{"formula": "a single Rh adatom at an A step (with a square microfacet), with Mn in every second site of its edge, of Rh(111)", "xc": "transition-state theory on RPBE with PBEsol's prefactor", "remark": "the same calculation in r2SCAN+rVV10 missed its lab check on barriers; the adatom is metastable, as it's lower once it enters or rearranges the surface; the added element's arrangement is assumed", "rate per path of hopping on the terrace (25 °C) [s⁻¹]": 4.8e+09, "rate per path of hopping on the terrace (100 °C) [s⁻¹]": 1.6e+10, "rate per path of hopping on the terrace (250 °C) [s⁻¹]": 6.6e+10}
{"formula": "lone iridium adatom at an A step on Ir(111) whose edge has zinc in every second site", "xc": "transition-state theory on RPBE with r²SCAN+rVV10's prefactor", "remark": "the same calculation in r2SCAN+rVV10 missed its lab check on barriers; the adatom is metastable, as it's lower once it enters or rearranges the surface; the added element's arrangement is assumed", "rate per path of hopping on the terrace (25 °C) [s⁻¹]": 13000, "rate per path of hopping on the terrace (100 °C) [s⁻¹]": 590000, "rate per path of hopping on the terrace (250 °C) [s⁻¹]": 4.8e+07, "rate per path of hopping on the terrace (400 °C) [s⁻¹]": 5.5e+08}
{"formula": "a single Ru adatom at an A step (with a square microfacet), with Ti in every third site of its edge, of Ru(0001)", "xc": "transition-state theory on PBEsol", "remark": "the same calculation in r2SCAN+rVV10 missed its lab check on barriers; the adatom is metastable, as it's lower once it enters or rearranges the surface; the added element's arrangement is assumed", "rate per path of hopping on the terrace (25 °C) [s⁻¹]": 0.53, "rate per path of hopping on the terrace (100 °C) [s⁻¹]": 200, "rate per path of hopping on the terrace (250 °C) [s⁻¹]": 170000, "rate per path of hopping on the terrace (400 °C) [s⁻¹]": 7.1e+06}
{"formula": "single Mo adatom at a close-packed step on Mo(110) with 50% Bi in the edge row, at every other site", "xc": "transition-state theory on PBEsol with r²SCAN+rVV10's prefactor", "remark": "the same calculation in r2SCAN+rVV10 missed its lab check on barriers; the adatom is metastable, as it's lower once it enters or rearranges the surface; the added element's arrangement is assumed", "rate per path of hopping on the terrace (25 °C) [s⁻¹]": 630, "rate per path of hopping on the terrace (100 °C) [s⁻¹]": 51000, "rate per path of hopping on the terrace (250 °C) [s⁻¹]": 7.6e+06, "rate per path of hopping on the terrace (400 °C) [s⁻¹]": 1.2e+08}
{"formula": "single W adatom at a close-packed step on the Cu(100) surface", "xc": "transition-state theory on r²SCAN+rVV10", "remark": "this method missed its lab check on barriers; the adatom is metastable, as it's lower once it enters or rearranges the surface; functionals disagree on its spin; the prefactor is assumed, and may be tenfold off", "rate per path of hopping on the terrace (25 °C) [s⁻¹]": 600, "rate per path of hopping on the terrace (100 °C) [s⁻¹]": 50000, "rate per path of hopping on the terrace (250 °C) [s⁻¹]": 7.9e+06, "rate per path of hopping on the terrace (400 °C) [s⁻¹]": 1.3e+08}
{"formula": "isolated cobalt adatom at a B step on Co(0001)", "xc": "transition-state theory on RPBE", "remark": "the same calculation in r2SCAN+rVV10 missed its lab check on barriers", "rate per path of hopping on the terrace (25 °C) [s⁻¹]": 4.2e+10, "rate per path of hopping on the terrace (100 °C) [s⁻¹]": 9.5e+10}
{"formula": "isolated Al adatom on Pt(111) at an A step (square microfacet)", "xc": "transition-state theory on RPBE with PBEsol's prefactor", "remark": "the same calculation in r2SCAN+rVV10 missed its lab check on barriers", "rate per path of hopping on the terrace (25 °C) [s⁻¹]": 7.2e+08, "rate per path of hopping on the terrace (100 °C) [s⁻¹]": 4.2e+09, "rate per path of hopping on the terrace (250 °C) [s⁻¹]": 3.1e+10, "rate per path of hopping on the terrace (400 °C) [s⁻¹]": 9.4e+10}